First-principles data

At the HSE06+D3(BJ) level, monoclinic TaNb5C3Se6 (Cm) shows a D(E) averaged from about 0.4 eV below to about 0.4 eV above EF of 0.186 states/eV per atom.
According to rVV10, orthorhombic C4H16Cl6N2Pt (Immm) (-0.8% strain applied along the [100] axis) (remark: doubtful) has a directionally averaged hole effective mass (harmonic mean) of 4.815 m_e.
According to PBEsol, trigonal Co2Pd (P-3m1) has a volume of 12.0 A^3/atom.
At the MACE-MPA-0 (machine-learned potential) level, orthorhombic Ta2Nb3Hg (Cmmm) shows a formation energy per atom of 0.11 eV per atom.
According to TPSSh, tetragonal Sr2CdH6 (I4/mmm) has a calculated energy band gap of 1.46 eV.
At the HSE06 level, orthorhombic CsMg3ZnNAs2 (Pmm2) shows a volume of 22.3 A^3/atom.
According to SevenNet-0 (machine-learned potential), tetragonal Pt12CoNi2 (I4/m) has a volume of 14.9 A^3/atom.
At the PBEsol level, MnCo3Al2 (P-3m1) (+3% uniaxial strain along [0001], other dimensions held) shows a magnetic moment per atom of 0.69 μB/atom.